Computed values

Task: estimate the r2SCAN with hybrid band edges result for the amorphous Al$_{0.9}$Nb$_{0.1}$O$_{1.6}$/GaN interface (remark: a learned potential made the glass; this method failed a lab check: barrier for electrons).
Answer: conduction band offset (barrier for electrons) 2.44 eV

Task: estimate the r2SCAN+rVV10 result for orthorhombic BaPdS$_2$ (010) deposited on tetragonal CuInSe$_2$ (101), lattice match 2.
Answer: work of separation (WoS) 0.669 J/m2, shortest interatomic distance across the interface 2.20 angstrom and interfacial dipole -1.80 eV

Q: What does r2SCAN with HSE06 band edges give for amorphous SiO$_2$ with a Mo$_3$Au overlayer (remark: a learned potential made the glass; doubtful)?
A: The Φ$_{Bp}$ is 5.00 eV.

Task: estimate the r2SCAN+rVV10 result for Fm-3m Al(100) on I-43d Y2C3(100).
Answer: work of separation (WoS) 1.74 J/m2, shortest interatomic distance across the interface 2.03 angstrom and CPD 1.40 eV

Task: estimate the r2SCAN+rVV10 with HSE06 band edges result for a trigonal TiSe$_2$ (0001)/monoclinic Cu$_2$SiS$_3$ (010) stack (remark: this method failed a lab check: a barrier's change between two metals on one substrate).
Answer: Φ$_{Bn}$ 1.76 eV and Φ$_{Bp}$ 0.744 eV

Task: estimate the r2SCAN+rVV10 with HSE06 band edges result for a TaN (10$\bar{1}$0) [P$\bar{6}$2m]/trigonal La$_2$O$_3$ (0001) stack (remark: this method failed a lab check: a barrier's change between two metals on one substrate).
Answer: Φ$_{Bn}$ 1.47 eV and Φ$_{Bp}$ 3.80 eV

Task: estimate the r2SCAN+rVV10 result for face-centered cubic Al (100) deposited on tetragonal Sr$_2$ZnN$_2$ (001) (remark: this method failed a lab check: work of separation).
Answer: work of separation (WoS) 0.966 J/m2

Task: estimate the r2SCAN with HSE06 band edges result for amorphous ZrO$_2$ with a Ba$_3$Be overlayer (remark: a learned potential made the glass; doubtful).
Answer: Φ$_{Bp}$ 4.35 eV

Task: estimate the r2SCAN+rVV10 result for P21/m MoTe2(001) on Fm-3m TiC(100).
Answer: work of separation (WoS) 0.576 J/m2, shortest interatomic distance across the interface 2.88 angstrom and CPD 0.189 eV

Q: What does r2SCAN+rVV10 give for face-centered cubic Pt (100) deposited on monoclinic Ni$_3$Sn$_4$ (001)?
A: The work of separation (WoS) is 4.24 J/m2, the shortest interatomic distance across the interface is 2.62 angstrom and the CPD is 1.37 eV.

Q: What does r2SCAN+rVV10 with HSE06 band edges give for cubic PbTe (100) on a cubic BaS (100) substrate?
A: The VBO (PbTe relative to BaS) is 1.83 eV and the CBO (PbTe relative to BaS) is -0.851 eV.

Task: estimate the DFT-r2SCAN result for rhombohedral Zr$_3$N$_2$ (space group No. 167).
Answer: E$_{form}$ -1.58 eV/atom

Q: What does DFT-r2SCAN give for orthorhombic LaMnSi$_2$ (150) (space group No. 63)?
A: The work function Φ is 3.62 eV.

Task: estimate the r2SCAN+rVV10 result for cubic Cu$_3$Au (100) deposited on trigonal Mg$_4$Ta$_2$O$_9$ (0001), lattice match 2.
Answer: shortest interatomic distance across the interface 2.18 angstrom and interfacial dipole 2.05 eV

Q: What does r2SCAN+rVV10 give for hexagonal PrBr$_3$ (10$\bar{1}$0) deposited on rhombohedral TlSbTe$_2$ (0001)?
A: The work of separation (WoS) is 0.264 J/m2, the shortest interatomic distance across the interface is 3.71 angstrom and the interfacial dipole is -0.0110 eV.

Q: What does r2SCAN+rVV10 give for wurtzite-stannite Cu$_2$HgSiSe$_4$ (110) deposited on trigonal BaMg$_2$Sb$_2$ (0001)?
A: The work of separation (WoS) is 0.615 J/m2, the shortest interatomic distance across the interface is 2.55 angstrom and the interfacial dipole is 0.729 eV.